compound; space group; theory; remark; elastic stiffness constant C44 [GPa]; Poisson's ratio (Voigt–Reuss–Hill average); polycrystalline P-wave velocity [km s⁻¹]; transverse sound velocity v_t of the polycrystalline aggregate [km s⁻¹]; elastic Debye temperature θ_D [K]
BaGe3Si; I4mm; PET-MAD-S 1.6 (machine-learned potential); doubtful: it relaxed to a cell whose proportions differ from the given one's by over 8%; 6.35; 0.405; 3.287; 1.313; 156.0